Computed values

In2GaAlP4 (indium gallium aluminum phosphide) (Pc, no. 7), neutral P vacancy (next to 1 Al, 2 Ga and 1 In), 32 atoms per supercell | DFT (PBEsol) (remark: doubtful) | total spin moment per cell 0.162 Bohr magnetons | max. atomic spin moment ms 0.016 Bohr magnetons
CoCuIn3 (P3m1), (11-20) surface, 6.6 Å film | DFT (r2SCAN) | mean nearest-neighbour distance 2.600 Å | vertical distance between the film's topmost and bottommost nuclei 4.739 Å | separation of the closest pair of atoms 2.520 Å
AgIn (P21/m), (100) surface, 13.0 Å film | DFT (PBEsol) | surface energy per unit area 0.64 J m⁻²
Mg3Cd5S8 (magnesium cadmium sulfide) (R3m, no. 160), neutral antisite Mg on the Cd sublattice (site 2 of 5), 48 atoms per supercell | r2SCAN+rVV10 | calculated largest energy gap near the Fermi level 2.093 eV | calculated HOMO-LUMO gap 2.093 eV
VSe (vanadium monoselenide) (Cmcm, no. 63), Fe-for-vanadium substitution, 1 out of 16 | DFT (r2SCAN) | lattice parameter a 3.833 Å | b lattice parameter 6.387 Å | unit-cell parameter c 6.027 Å | average distance from the impurity site to the 6 nearest atoms 2.638 Å | ΔV/V (per-atom volumes) -0.164 %
intermetallic Mn2CoSn(110) slab (F-43m, no. 216), 6.3 Å thick layer | DFT-LDA | workfunction 4.47 eV
tetragonal perovskite BTO, Sc-for-Ti substitution, 1 out of 8 | r2SCAN+D3(BJ) | substitution energy E_sub 1.39 eV
LaZnSi (lanthanum zinc silicide) (I41md, no. 109) | DFT (PBEsol) | B0 83 GPa
ZrSn2S5Se (Cm, no. 8), sheet, 1-layer | rVV10 | hole effective mass (harmonic mean over directions) 0.295 m₀
Rb2TiCl4Br2(100) slab (I4/mmm, no. 139), 7.1 Å thick layer | hybrid DFT (HSE06) | conduction band minimum below the vacuum level 4.28 eV
GeSi3 (Pmm2), As substituting for Ge, 1 in 8 | DFT (r2SCAN) | lattice parameter a 3.862 Å | b lattice parameter 6.383 Å | unit-cell parameter c 6.720 Å | average distance from the impurity site to the 4 nearest atoms 2.451 Å | ΔV/V (per-atom volumes) 0.070 %
ZrSn4S10 (zirconium tin sulfide), Cl-for-S substitution (site 2 of 5) in a sheet, 1 out of 20 | hybrid DFT (HSE06) | calculated largest energy gap near the Fermi level 1.458 eV | calculated HOMO-LUMO gap 0.000 eV